compound, symmetry, functional, result
hexagonal SrLaPd4Sn2, No. 187, r2SCAN, permittivity at 633 nm (ε1) -0.79; permittivity at 633 nm (ε2) 6.3
orthorhombic Na3CoH6, No. 62, r²SCAN with spin–orbit coupling, valence spin splitting 0.00 meV; valence spin splitting coefficient α 0.00 eV Å; conduction spin splitting 0.00 meV; conduction spin splitting coefficient α 0.00 eV Å
LaY2Ru, Pnma, r2SCAN, resistivity times mean free path along worst axis 36.0 ×10⁻¹⁶ Ω m²; spin polarisation of current 4 %
rhombohedral HfNb2Be9, No. 166, r2SCAN, quadrupole coupling size (Nb) 33.2 MHz; highest NQR line (Nb) 5.53 MHz
C6H4ClNO3, P21/c, r²SCAN+rVV10, "electrons per atom (filled shells, C 2p) 2.4; band centre from the valence band top (filled shells, C 2p) -5.74 eV; electrons per atom (filled shells, H 1s) 0.6; band centre from the valence band top (filled shells, H 1s) -7.17 eV; electrons per atom (filled shells, O 2p) 4.7; band centre from the valence band top (filled shells, O 2p) -3.80 eV"
Mg2Ga6Sn, Imm2, r2SCAN, colour CIELAB (L*) 89; colour CIELAB (a*) 0.00; colour CIELAB (b*) 0.00; colour CIELAB (C*) 1
trigonal CdS2O6F2, No. 147, r²SCAN+rVV10, electron density of states mass 0.68 m_e; effective density of conduction states at 300 K 1.4e+19 per cm³; distance to the next conduction band 2.75 eV; hole mass 4.0 m_e; hole density of states mass 16 m_e; effective density of valence states at 300 K 1.6e+21 per cm³
Li3CuI4, I-42m, r²SCAN+rVV10, calculated least direct gap 3.37 eV; calculated band gap with spin-orbit coupling 3.26 eV
monoclinic NaBaSbS3, No. 14, r²SCAN+rVV10, gap slope with pressure -29.0 meV/GPa; calculated gap slope with log volume 0.99 eV; calculated least direct gap slope with log volume 0.99 eV; hydrostatic bulk modulus 34.0 GPa
Sc6Au5, Immm, r2SCAN, volume 20.6 Å³ per atom
tetragonal Pd4Au3In, No. 139, r2SCAN, reflectance (450 nm) 54 %; reflectance (550 nm) 60 %; reflectance (633 nm) 63 %; reflectance (650 nm) 64 %
MgNb4S8, P63/mmc, r2SCAN, nearest neighbours (Nb–S) 2.45 Å; nearest neighbours (Mg–S) 2.57 Å
tetragonal Ti5Co4Ni, No. 123, r2SCAN, "electrons per atom (filled shells, Ti 3d) 2.9; band centre from the Fermi level (filled shells, Ti 3d) -2.36 eV; electrons per atom (filled shells, Co 3d) 7.8; band centre from the Fermi level (filled shells, Co 3d) -2.69 eV; electrons per atom (filled shells, Ni 3d) 8.8; band centre from the Fermi level (filled shells, Ni 3d) -2.58 eV"
tetragonal ScPd6In, No. 123, r2SCAN, plasma frequency 4.16 eV; rms Fermi velocity 3.93 ×10⁵ m/s; resistivity times mean free path 13.1 ×10⁻¹⁶ Ω m²; lowest plasma frequency 3.57 eV; highest plasma frequency 4.42 eV; resistivity times mean free path along best axis 12.1 ×10⁻¹⁶ Ω m²
monoclinic Ga2SBr2, No. 11, r²SCAN+rVV10, mean Bader basin volume (Ga) 16.4 Å³; mean Bader basin volume (S) 34.1 Å³; mean Bader basin volume (Br) 38.4 Å³
monoclinic TiNb6Rh2, No. 12, r2SCAN, elastic constant (C46) 3.4 GPa